First-principles data

A bismuth atom occupying a silicon lattice site in beta-silicon nitride [P6₃/m] (charge-state-specific ground-state geometry) was studied in hybrid DFT (HSE06) (remark: not checked against measurements), where its transition level above valence band (+1/-1) equals 1.98 eV, its pressure coefficient of the transition level's height above the valence band (+1/-1) equals -8 meV/GPa and its pressure coefficient of the transition level's depth below the conduction band (+1/-1) equals 22 meV/GPa. Interstitial Ti in GaAl7N8 [Cm] (an ordered alloy) was studied in r2SCAN with HSE06 band edges (remark: a lower state may be missing; less sure for a partly filled d or f shell; a charge may not be stable; the host's gap may be too narrow), where its transition level above valence band (0/-1) equals 4.68 eV, its transition level below conduction band (0/-1) equals 0.54 eV, its transition level above valence band (-1/-2) equals 4.82 eV and its transition level below conduction band (-1/-2) equals 0.41 eV. Within hybrid DFT (HSE06), a nitrogen interstitial in monoclinic zirconia [P2₁/c] (remark: a lower state may be missing; the guest may have taken a host atom's site; the host's gap may be too narrow; this method missed its lab check) is found to have a transition level above valence band (-1/-3) of 3.81 eV and a transition level below conduction band (-1/-3) of 1.46 eV. A boron atom occupying a silicon lattice site in zinc-blende silicon carbide was studied in hybrid DFT (HSE06) (remark: may be too deep; not checked against measurements), where its transition level above valence band (0/-1) equals 0.41 eV and its transition level below conduction band (0/-1) equals 1.82 eV. In the lab, SiC (3C, F-43m) shows a defect level above the valence band of 0.735 eV (for B, 300 K, acceptor) and a defect level above the valence band of 0.3 eV (for B, acceptor, shallow boron level). Within hybrid DFT (HSE06), a fluorine interstitial complexed with a carbon interstitial in silicon-I (charge-state-specific ground-state geometry) is found to have a transition level above valence band (0/-1) of 0.72 eV, a pressure coefficient of the transition level's height above the valence band (0/-1) of -11 meV/GPa and a pressure coefficient of the transition level's depth below the conduction band (0/-1) of -6 meV/GPa. Within dielectric-dependent range-separated hybrid r2SCAN, vanadium on Mo's site beside an adatom of H in free-standing monolayer 2H-MoTe2 (remark: the defect holds the carrier little better than the perfect sheet does; the same atoms are lower as another defect; such values missed their lab check) is found to have a transition level above valence band (-1/-2) of 2.14 eV, a transition level below conduction band (-1/-2) of -0.24 eV and a transition level relative to the vacuum level (-1/-2) of -3.26 eV. Mn substituting for Mo adjacent to V_Se in free-standing monolayer 2H-MoSe₂ was studied in r2SCAN+rVV10 (remark: such values missed their lab check), where its transition level above valence band (+1/0) equals 0.10 eV, its transition level below conduction band (+1/0) equals 1.47 eV, its transition level relative to the vacuum level (+1/0) equals -5.48 eV, its transition level above valence band (0/-1) equals 1.11 eV, its transition level below conduction band (0/-1) equals 0.46 eV and its transition level relative to the vacuum level (0/-1) equals -4.47 eV. Within r2SCAN with HSE06 band edges, a zinc atom occupying a niobium lattice site in trigonal lithium niobate (remark: the carriers may be the host's own; a charge may not be stable; the host's gap is unsure; the carriers probably lie mostly on the host's atoms) is found to have a transition level above valence band (+3/+2) of 0.52 eV and a transition level below conduction band (+3/+2) of 4.51 eV. Within PBEsol on r2SCAN geometries, an La atom dissolved interstitially in amorphous Si₃N₄ (energetically preferred site of each cell, arithmetic mean over cells) (remark: not checked against measurements; a learned potential made the glass; the guest binds to a flaw of the glass in some cells; charge or spin leaves the guest in some cells) is found to have a transition level above valence band (+1/0) of 2.41 eV. Within r2SCAN with HSE06 band edges, an indium atom occupying a germanium lattice site in Ge1 Si3 [P4̄m2] (alloy with an ordered atomic arrangement) (remark: may be too deep; only probably shallow; this method missed its lab check) is found to have a transition level above valence band (0/-1) of 0.04 eV and a transition level below conduction band (0/-1) of 0.89 eV. Within G0W0@r2SCAN + r2SCAN relaxation energies, a nitrogen atom occupying an oxygen lattice site in tetragonal hafnium oxide (remark: a charge may not be stable; the host's gap may be too narrow; not converged with the cell's size; not checked against measurements) is found to have a transition level above valence band (+4/+3) of 1.81 eV and a transition level above valence band (+2/+1) of 2.03 eV. Within r2SCAN with HSE06 band edges, a ruthenium interstitial in α-quartz germanium dioxide [P3₁21] (remark: a lower state may be missing; less sure for a partly filled d or f shell; an unsure finite-size correction; the host's gap may be too narrow) is found to have a transition level above valence band (+3/+2) of 2.29 eV, a transition level below conduction band (+3/+2) of 3.19 eV, a transition level above valence band (+2/+1) of 3.22 eV and a transition level below conduction band (+2/+1) of 2.26 eV. cadmium interstitial in hydrogenated silicon nitride glass (SiN:H), 20 at.% hydrogen (energetically preferred site of each cell, arithmetic mean over cells) was studied in PBEsol on r2SCAN geometries (remark: not checked against measurements; the glass is a bond-switching model), where its transition level above valence band (+2/0) equals 1.27 eV. S on Ge's site in diamond-cubic Ge [Fd-3m] was studied in DD-RSH-CAM (remark: an unsure finite-size correction; spin-orbit coupling matters here, and is left out; this method missed its lab check), where its transition level above valence band (+1/0) equals 0.40 eV and its transition level below conduction band (+1/0) equals 0.31 eV. Experimentally, Ge (Fd-3m) has a defect level below the conduction band of 0.3 eV (for S, donor (+/0), substitutional). Within dielectric-dependent range-separated hybrid r2SCAN, Pt_Mo in free-standing monolayer 2H-MoS₂ (remark: such values missed their lab check) is found to have a transition level above valence band (0/-1) of 1.92 eV, a transition level below conduction band (0/-1) of 0.84 eV, a transition level relative to the vacuum level (0/-1) of -4.74 eV, a transition level above valence band (-1/-2) of 2.85 eV, a transition level below conduction band (-1/-2) of -0.10 eV and a transition level relative to the vacuum level (-1/-2) of -3.80 eV. A tungsten interstitial in wurtzite aluminum nitride was studied in r2SCAN with HSE06 band edges (remark: a lower state may be missing; spin-orbit coupling matters here, and is left out; less sure for a partly filled d or f shell; the host's gap may be too narrow), where its transition level above valence band (+1/0) equals 3.91 eV and its transition level below conduction band (+1/0) equals 1.69 eV. Within hybrid DFT (HSE06), an antimony atom occupying a copper lattice site in cuprite (cuprous oxide) (remark: spin-orbit coupling matters here, and is left out; a charge may not be stable) is found to have a transition level above valence band (+2/+1) of 0.07 eV, a transition level below conduction band (+2/+1) of 1.97 eV, a transition level above valence band (-1/-2) of 2.01 eV and a transition level below conduction band (-1/-2) of 0.02 eV. Within DFT (r2SCAN), N_O in amorphous In-Ga-Zn-O (In:Ga:Zn = 1:2:1) (on a host O site, original nearest neighbours Ga (1.82 Å), Ga (1.87 Å) and In (2.08 Å)) (remark: a learned potential made the glass; not checked against measurements, and a related check on crystals missed; one site in one model) is found to have a transition level above valence band (+1/-1) of 0.74 eV. Within DFT (r2SCAN), N on O's site next to a vacancy of In in bixbyite In2O3 [Ia-3] (in its lowest form at each charge) (remark: its two charges lie on unlike sites or axes; not checked against measurements) is found to have a transition level above valence band (+4/+2) of 0.15 eV, a pressure coefficient of the transition level's height above the valence band (+4/+2) of -29 meV/GPa and a pressure coefficient of the transition level's depth below the conduction band (+4/+2) of 62 meV/GPa. A phosphorus atom occupying an oxygen lattice site in low quartz (silica) (charge-state-specific ground-state geometry) was studied in DD-r2SCAN (remark: the spin is unsure; not checked against measurements), where its transition level above valence band (+1/0) equals 3.99 eV, its pressure coefficient of the transition level's height above the valence band (+1/0) equals 30 meV/GPa and its pressure coefficient of the transition level's depth below the conduction band (+1/0) equals 99 meV/GPa. A tin atom occupying an yttrium lattice site in C-type yttrium oxide (8a site, CN = 6 (O), d_avg = 2.28 Å) was studied in DD-RSH-CAM (remark: the host's gap may be too wide; this method missed its lab check), where its transition level above valence band (+1/-1) equals 5.17 eV and its transition level below conduction band (+1/-1) equals 1.91 eV. the in-layer H interstitial in free-standing InSe monolayer was studied in r2SCAN+rVV10 + SOC (remark: such values missed their lab check), where its transition level above valence band (+1/-1) equals 1.29 eV, its transition level below conduction band (+1/-1) equals 0.75 eV and its transition level relative to the vacuum level (+1/-1) equals -4.95 eV. A hydrogen atom occupying a fluorine lattice site in rhombohedral yttrium oxyfluoride [R3̄m] was studied in G0W0@r2SCAN + r2SCAN relaxation energies (remark: the carriers may be the host's own; a charge may not be stable; the host's gap may be too narrow; not converged with the cell's size; not checked against measurements), where its transition level above valence band (-1/-2) equals 6.92 eV. Within r2SCAN+rVV10 with HSE06 band edges + a hydrogenic model with r2SCAN's band mass, a zinc atom occupying an indium lattice site in zinc-blende indium phosphide (remark: this method missed its lab check) is found to have a transition level above valence band (0/-1) of 0.04 eV and a transition level below conduction band (0/-1) of 1.37 eV. As measured, InP (F-43m) has a defect level above the valence band of 43 meV (for Zn, acceptor) and a defect level above the valence band of 47.3 meV (for Zn, acceptor ionization energy, luminescence).